First-principles data

DFT (r2SCAN) predicts that orthorhombic MoAl₄ (Cmmm) (remark: the magnetic order is undecided) has a largest atomic moment of 0.52 μB, a magnetisation of 0.11 T, a size of the spin polarisation at Fermi level of 6 % and a lead of parallel spins over the best other order of 1 meV per magnetic atom.
DFT (r2SCAN) gives the (001) surface of LaIrCu (Imma) a surface energy of 1.1 J/m2.
DFT (r2SCAN) predicts that orthorhombic CaRhCu (Ima2) has a density of 6.19 g/cm³, a cohesive energy of 3.98 eV/atom and a states at Fermi level of 0.316 per eV per atom.
r2SCAN+rVV10 gives tetragonal Ta₈W (I4/mmm) a volume of 18 Å³/atom.
r2SCAN+rVV10 predicts that cubic Sc₃GaO (Pm3̄m) has a formation energy of -1.7 eV/atom.
r2SCAN+rVV10 predicts that monoclinic Sr₃Se₂S (Cc) has a lattice thermal conductivity along a at 300 K by the Boltzmann equation in r2SCAN of 2.46 W/(m K), a lattice thermal conductivity along b at 300 K by the Boltzmann equation in r2SCAN of 2.25 W/(m K), a lattice thermal conductivity along c at 300 K by the Boltzmann equation in r2SCAN of 2.55 W/(m K), a free path beyond which half of the heat is carried at 300 K by the Boltzmann equation in r2SCAN of 10.6 nm, a mean lattice thermal conductivity with one isotope of each element at 300 K by the Boltzmann equation in r2SCAN of 2.43 W/(m K) and a share of the heat-carrying phonons' scattering that is by four-phonon collisions at 300 K by the Boltzmann equation in r2SCAN of 9.1 %.
DFT (r2SCAN) gives cubic Lu₃Au₃Sb₄ (I4̄3d) a density of 11.34 g/cm³, an energy above competing phases of -11 meV/atom and a cohesive energy of 4.13 eV/atom.
r2SCAN, from the optical spectrum predicts that orthorhombic YPtGe (Pnma) has a plasma energy of the free electrons of 4.11 eV.